Simulation summary

Task: estimate the RPBE//rev-vdW-DF2 result for the reaction Ir(Me-amd)(CO)2* → Ir(CH3NC(CH3)NCH2)(CO)2* + H* on Ir(111) precovered with 6.2 CH3 per nm² (1.61 nm² cell, Me-amd: N,N'-dimethylacetamidinate).
Answer: energy of the transition state relative to the gas-phase reactant 2.43 eV and energy of the transition state less that on the clean surface, both relative to the gas 2.62 eV

Q: What does r2SCAN+rVV10//rev-vdW-DF2 give for the reaction Cu(Me-amd)* → Cu* + Me-amd* on Al-terminated θ-CuAl2(001) precovered with 2.7 CH3CH(CH2)CH3 per nm² (1.46 nm² cell, Me-amd: N,N'-dimethylacetamidinate) (remark: the same calculation in rev-vdW-DF2 missed its lab check on clean surfaces' barriers; the saddle has no imaginary mode on a rigid slab; the surface itself rearranges; the search may have missed a lower arrangement of the layer)?
A: The energy of the transition state relative to the gas-phase reactant is -4.92 eV.